{"compound": "NbTa₂CN₂", "space_group": "Amm2", "system": "(010) surface, 9.2 Å film", "method": "PET-MAD-S 1.6 (machine-learned potential)", "E_surf [J/m^2]": 3.17}
{"compound": "Sn₂GeSiO₈", "space_group": "Cmmm", "method": "HSE06+D3(BJ)", "calculated largest Eg near the Fermi energy [eV]": 2.916, "calculated E_LUMO − E_HOMO [eV]": 2.916}
{"compound": "zinc-blende aluminum phosphide", "space_group": "F4̄3m", "system": "(110) surface, 15.5 Å film", "method": "PBE", "EA [eV]": 4.46}
{"compound": "HgCdS₂", "space_group": "P3m1", "system": "(112̄0) surface, 4.2 Å film", "method": "PBE", "mean distance to the closest neighbouring atom [Å]": 2.472, "slab thickness between the outermost nuclei [Å]": 2.455, "smallest interatomic separation [Å]": 2.470}
{"compound": "AlIn₂Sc₂N₅", "space_group": "Imm2", "method": "PBE", "unit cell dimension a [Å]": 3.192, "b lattice parameter [Å]": 4.556, "unit-cell edge length c [Å]": 15.95, "calculated density [g/cm³]": 5.964, "mean distance to the closest neighbouring atom [Å]": 2.206, "avg. distance from Sc to its 6 NNs [Å]": 2.250}
{"compound": "VHf₂S₄Se₂", "space_group": "Cm", "system": "nanosheet, 2 layers", "method": "PBE+D3(BJ)", "mean distance to the closest neighbouring atom [Å]": 2.485, "z_max − z_min of the atomic positions [Å]": 8.997, "mean interlayer d-spacing [Å]": 5.835}
{"compound": "ZrHf₂S₆", "space_group": "C2/m", "method": "PBE", "remark": "doubtful", "CBM effective mass [m_0]": 0.58}
{"compound": "SnVTi₂S₄Se₄", "system": "nanosheet", "method": "HSE06", "net magnetic moment μ [μ_B/atom]": 0.08}
{"compound": "NiCoSi₂", "space_group": "P2₁", "system": "(001) surface, 4.4 Å film", "method": "vdW-DF2", "remark": "doubtful: it includes the strain energy of another functional's geometry", "E_surf [J/m^2]": 0.80}
{"compound": "MoGeSi", "space_group": "I4mm", "system": "Bi atom occupying a Si lattice site (Bi(Si)), 1 in 9", "method": "PBEsol", "N(E) within ~0.4 eV of EF [states/eV per atom]": 0.220}
{"compound": "L12 Pt₃Mn", "space_group": "Pm3̄m", "system": "(111) surface, 11.3 Å film", "method": "LDA (VWN)", "N(E) within ~0.2 eV of EF [states/eV per atom]": 0.990, "electron spin polarization in an energy window around EF [%]": 7.80, "largest on-site spin moment [Bohr magnetons]": 3.934}
{"compound": "Cu₂Pt", "space_group": "I4/mmm", "system": "(100) surface, 6.9 Å film", "method": "PBEsol", "E_vac − EF [eV]": 4.70}
{"compound": "Ti₂GeSi₃", "space_group": "C2", "system": "(100) surface, 4.2 Å film", "method": "PBEsol", "E_vac − EF [eV]": 4.30}
{"compound": "delta-AuSn", "space_group": "P63/mmc", "system": "(10-10) surface, 15.0 Å film", "method": "PBEsol", "mean distance to the closest neighbouring atom [Å]": 2.792, "slab thickness between the outermost nuclei [Å]": 13.41, "smallest interatomic separation [Å]": 2.751}
{"compound": "Mo₃TiTe₈", "space_group": "Pm", "system": "Bi atom occupying a Te lattice site (Bi(Te)) (site 3 of 8), 12.5% Bi", "method": "PBE", "N(E) within ~0.4 eV of EF [states/eV per atom]": 0.563}
{"compound": "C14 Al₂Hf", "system": "(101̄0) surface, 4.5 Å film", "method": "PBEsol", "N(E) within ~0.2 eV of EF [states/eV per atom]": 0.858}